Simulation summary

La$_{0.7}$Mg$_{0.3}$O$_{1.35}$–GaN interface; r2SCAN with hybrid band edges (remark: a learned potential made the glass; this method failed a lab check: barrier for electrons); electron barrier 1.44 eV
amorphous Ti0.9Zn0.1O1.38N0.35 on GaN; r2SCAN with hybrid band edges (remark: a learned potential made the glass; this method failed a lab check: barrier for electrons); electron barrier 0.316 eV
Cu (111)–TiO$_{2}$ (001) (brookite type) interface; r2SCAN+rVV10 (remark: this method failed a lab check: a work of adhesion's change between two substrates); work of separation 1.13 J/m²; work of adhesion (at most twice the metal's surface energy) 1.13 J/m²; contact angle 113 degrees
I-42d CdSnP2(110) on P-4m2 AlInAs2(100) [zincblende (110)]; r2SCAN+rVV10 with HSE06 band edges (remark: not checked against measurements); valence offset (film less substrate) -0.21 eV; conduction offset (film less substrate) -0.41 eV
Zr$_{3}$Mg/Al$_{2}$O$_{3}$ gate stack; r²SCAN (remark: a learned potential made the glass; this method failed a lab check: effective work function on HfO₂); effective work function 3.484 eV
TaNi$_{3}$ (010) on top of Li$_{2}$S (111); r2SCAN+rVV10 with HSE06 band edges (remark: this method failed a lab check: a barrier's change between two metals on one substrate); electron barrier 1.15 eV; hole barrier 3.17 eV
Cr$_{3}$Mo/HfO$_{2}$ gate stack; r²SCAN (remark: a learned potential made the glass); work function of the parted electrode 3.982 eV; unrelaxed work of separation 2.851 J/m²
crystalline TaWN$_{2}$/Al$_{2}$O$_{3}$ gate stack, with 7 O/nm² at the interface; r²SCAN (remark: a learned potential made the glass; this method failed its lab check); effective work function 5.123 eV